r2SCAN ΔSCF gives an In atom (with a share of the trapped electrons; neighbours O at 2.10, 2.13, 2.21 and 2.36 Å; nearest metal In at 2.86 Å; 2.94 Å from the defect) at interstitial H (charge -1; as a hydroxyl; nearest metals In at 2.6 Å, Zn at 2.6 Å, Zn at 2.6 Å, In at 2.7 Å and In at 2.8 Å) in amorphous phase of In-Ga-Zn-O with 2:1:2 cation stoichiometry (remark: not checked against measurements; a learned potential made the glass; it may ionize in a larger cell; metals trap two of the electrons, and in HSE06 such forms are almost never as stable as charge +1; without the cell's charged background, about 0.2 eV higher per unit of positive charge) a core-electron binding energy shift ΔCEBE of In 3d from the In mean in the defect-free film of -0.45 eV.
HSE06 predicts that substitutional Fe on the Mo site (FeMo) in alpha-molybdenum(IV) telluride (remark: this charge state isn't settled) has a closest iron–tellurium distance, charge state -2 of 2.62 Å and an iron displacement from the lattice site in the -2 charge state of 0.01 Å.
rev-vdW-DF2//r2SCAN+rVV10 predicts that a neutral B atom on Al's site in H-terminated AlN(000-1) (H on three top atoms in four, 1.00 nm² cell) (remark: r2SCAN+rVV10 missed its lab check) has a segregation energy from the 6th to the 2nd atomic layer, negative if favorable of -0.86 eV and a fourth-layer segregation energy, referenced to the sixth layer, negative if favourable of -0.06 eV.
r2SCAN predicts that Zn at the Cu/rock-salt TaN coincidence interface (Cu(111) ∥ TaN(111), Ta-terminated) (one solute atom per 0.72 nm², matched at 13:9 surface cells, rotated by 13.9°, TaN strained by -2.3% and -2.3%) (remark: not checked against measurements; an idealized interface, with no sites tried inside the TaN; the partner has distorted; the conductor would break within itself first) has a free-surface segregation energy of a solute from a substitutional site in bulk Cu to the TaN fracture surface (negative if bound) of -0.28 eV.
ωB97X-D3(BJ) gives the gas-phase protonolysis TS for Al(CH3)(OH)2 + H2O → Al(OH)3 + CH4 (singlet path) a length of the forming H–C bond of 1.49 Å and a H–C Mayer bond order (forming bond) of 0.37.
HSE06 predicts that substitutional Si on the Y site next to an Y vacancy (SiY–VY) in bixbyite yttrium(III) oxide (charge -1, spin 1/2, on the Y site with 6 O at a mean 2.28 Å and the Y site with 6 O at a mean 2.28 Å, about C1 symmetry, nucleus: Y with 6 O at 2.19 to 2.53 Å, 2.19 Å from the atom with the most spin) (remark: this charge is never the stable one; the isotropic part lacks core polarization) has a smallest-magnitude principal value of the ⁸⁹Y hyperfine tensor of 9.13 MHz, a ⁸⁹Y hyperfine A-tensor eigenvalue of second-largest magnitude of 9.14 MHz and a largest-magnitude principal component of A(⁸⁹Y) of 9.23 MHz.
HSE06 ΔSCF on r2SCAN geometries gives substitutional P on the Si site next to an O vacancy (PSi–VO) in zircon-type hafnium orthosilicate (charge +1, atom: P with 3 O at 1.60 to 1.61 Å, part of the defect) (remark: such values missed their lab check, which had only other elements) a P 2p BE shift referenced to the phosphorus-on-silicon defect with charge +1 of -1.91 eV.
r2SCAN ΔSCF gives substitutional Sc on the Hf site next to substitutional Y on the Hf site (ScHf–YHf) in ordered Hf0.5Zr0.5O2 in Pc, No. 7 (polar orthorhombic phase, Hf and Zr in alternate (001) planes, charge 0, atom: Y with 7 O at 2.16 to 2.35 Å, part of the defect) (remark: such values missed their lab check, which had only other elements) an Y 3d BE shift referenced to the yttrium-on-hafnium defect with charge -1 of -0.04 eV, an Y 3d BE shift due to initial-state effects, relative to the Y-on-Hf defect at q = -1 of -0.05 eV and a final-state component of the Y 3d CLS (vs. Y_Hf with q = -1) of 0.01 eV.